P42/mnm CoGa3(001) on I4/mmm NbPd3(001) was studied in r2SCAN+rVV10, where its ideal work of separation (W_sep) equals 4.05 J/m2, its shortest interatomic distance across the interface equals 2.39 Å and its ΔΦ (film relative to the substrate) equals -0.10 eV. Within r2SCAN+rVV10 with HSE06 band edges, a F4̄3m AlAs(110)/Pnma LaGaO₃(100) stack is found to have a VBM of the film relative to the substrate of 3.81 eV and a CBM of the film relative to the substrate of 0.29 eV. Within r2SCAN+rVV10, a film of Bi(0001) on CaMoO₄(112) is found to have an interface distance d_int of 1.99 Å. the P6/mmm FeSn(0001)/Pnma SrCaSn(100) interface was studied in r2SCAN+rVV10 with HSE06 band edges (remark: this method failed a lab check: a barrier's change between two metals on one substrate), where its electron Schottky barrier equals 0.48 eV and its hole Schottky barrier equals 0.14 eV. an a-Si₀.₈Ta₀.₂O₁.₈N₀.₂ gate dielectric on 4H-SiC was studied in dielectric-dependent PBE0 (remark: a learned potential made the glass), where its computed gate dielectric bandgap equals 7.414 eV. Within r2SCAN+rVV10, Pm-3m Ni3Ge(111) on P63/mmc WB2(0001) is found to have an ideal work of separation (W_sep) of 5.07 J/m2, a shortest interatomic distance across the interface of 2.43 Å and a ΔΦ (film relative to the substrate) of -0.05 eV. Within r2SCAN+rVV10, Pbcn Rh₂O₃(010) deposited on Cmc2₁ Gd₃GaO₆(110) is found to have an ideal work of separation (W_sep) of 2.24 J/m2, a shortest interatomic distance across the interface of 2.04 Å and a potential step due to the interface dipole of 1.24 eV. Within HSE06+SOC, the Si/Si₁₋ₓGeₓ (x = 0.4375) heterojunction grown on Si(110) is found to have a CBM of the second layer relative to the first layer of 0.100 eV, a VBM of the first layer relative to the second layer of -0.471 eV, a computed Eg(first layer) of 1.123 eV and a computed Eg(second layer) of 0.752 eV. Pm3̄m YB₆(110) deposited on F4̄3m BAs(110) was studied in r2SCAN+rVV10 (remark: this method failed a lab check: work of separation), where its ideal work of separation (W_sep) equals 1.87 J/m2. P-62m Pd2Si(11-21) on Pnma NdRhO3(011) was studied in r2SCAN+rVV10 (remark: this method failed a lab check: work of separation), where its ideal work of separation (W_sep) equals 2.47 J/m2. a film of Pd(001) on ZrSi(111) was studied in r2SCAN+rVV10 (remark: this method failed its lab check), where its separation work equals 4.56 J/m2, its adhesion work (no more than twice the surface energy of the metal) equals 4.20 J/m2 and its contact angle equals 0 degrees. a VNi₂/Si(110) Schottky contact was studied in r²SCAN, where its interfacial energy equals -0.23 J/m2. the I4₁/amd YSi₂(001)/P4̄m2 InGaP₂(001) [zincblende (100)] interface was studied in r2SCAN+rVV10 with HSE06 band edges (remark: this method failed a lab check: a barrier's change between two metals on one substrate), where its electron Schottky barrier equals 1.28 eV and its hole Schottky barrier equals 0.50 eV. Within r2SCAN+rVV10, P6/mmm AlB₂(0001) deposited on C2 BaTi₂O₅(001) (remark: this method failed a lab check: work of separation) is found to have an ideal work of separation (W_sep) of 0.39 J/m2. Within HSE06, a substitutional Mn impurity (Al or Ga site) at the AlN/GaN(0001) interface (2D concentration of 2.85×10¹⁴ atoms per cm²) (remark: a nearly equal site gives another shift) is found to have a segregation energy E_seg from the AlN interior of 0.04 eV and a change in band lineup (AlN minus GaN) of -0.23 eV. Within r2SCAN+rVV10, P4̄m2 HgCdTe₂(112) [zincblende (110)] deposited on I4̄2d CuAlS₂(110) is found to have an ideal work of separation (W_sep) of 0.25 J/m2, a shortest interatomic distance across the interface of 2.49 Å and a potential step due to the interface dipole of -0.57 eV. Within r2SCAN+rVV10, Fm3̄m HoS(100) deposited on Fddd Ag₂SO₄(011) (remark: this method failed a lab check: work of separation) is found to have an ideal work of separation (W_sep) of 1.85 J/m2. Within r2SCAN+rVV10, P6₃/mmc Lu(101̄1) deposited on C2/m GaTe(201̄) (remark: this method failed a lab check: work of separation) is found to have an ideal work of separation (W_sep) of 1.71 J/m2. Fm3̄m ZrC(100) deposited on Pm3̄m Sr₃BiN(100) was studied in r2SCAN+rVV10, where its shortest interatomic distance across the interface equals 2.05 Å and its potential step due to the interface dipole equals 1.98 eV. Within r²SCAN, an YSi/Si(001) Schottky contact, with Au segregation is found to have an interfacial energy of 0.66 J/m2. the I4/mmm MoSi₂(110)/Cmc2₁ Bi₂SiO₅(100) interface was studied in r2SCAN+rVV10 with HSE06 band edges (remark: this method failed a lab check: a barrier's change between two metals on one substrate), where its hole Schottky barrier equals 2.74 eV. Cu(111) on CaMoO4(112) (scheelite structure) was studied in r2SCAN+rVV10, where its interface distance d_int equals 1.39 Å. Within r2SCAN with HSE06 band edges, a HfH₂/AlP(110) Schottky contact (remark: this method failed its lab check) is found to have an electron Schottky barrier of 0.53 eV and a hole Schottky barrier of 1.73 eV. Within HSE06, Pd(001)/GaN(0001) interface with O on the N site (2D concentration of 1.42×10¹⁴ atoms per cm²) (remark: a lone dopant may differ; an idealized interface; the same calculation in r2SCAN failed its lab check on Si and Ge) is found to have an energy for N-site substitution in the GaN interior with respect to the main interfacial site of 1.77 eV, an energy of the N-site substitutional defect in the fourth atomic layer on the GaN side, relative to the primary interface site of 0.69 eV and an energy difference ΔE (N site in the 2nd GaN atomic plane minus main interfacial site) of 0.00 eV.